Calculated properties

## WMo3S8 (Cm), sheet, 1 layer
PBE+D3(BJ) results
ionisation energy: 5.84 eV

## ordered In0.5Al0.5As0.5Sb0.5 (P3m1, no. 156), (11-20)-oriented surface, 4.3 Å thick film
PBE results
ionisation energy: 5.12 eV

## ordered AlP0.5As0.5 (R3m, no. 160), (11-20)-oriented surface, 9.9 Å thick film
rSCAN results
ionisation energy: 5.81 eV

## ordered Sn0.5Si0.5O2 (C222_1, no. 20), (110)-oriented surface, 15.8 Å thick film
LDA results
ionisation energy: 8.58 eV